DFT results

Fe2Ni3Pd3 (#47) by HISS (remark: doubtful: it relaxed to a cell whose proportions differ from the given one's by over 8%) => volume per atom 13.7 Å^3/atom
AuCuInPd (#47), under 3 GPa by SevenNet-0 (machine-learned potential) => volume per atom 16.2 Å^3/atom
Sr2Bi2O2Se3 (C2/m) by r2SCAN-L => calculated minimum direct band gap 1.518 eV
Li2NbF6 (P312) by SCAN => density of states within about 0.2 eV of the Fermi energy 0.818 states/eV per atom